BaSiOSe2 [P212121]
functional: PBE
E_form: -1.8 eV per atom

CsPd2Se2 [R-3m]
functional: HSEsol
E_form: -0.8 eV per atom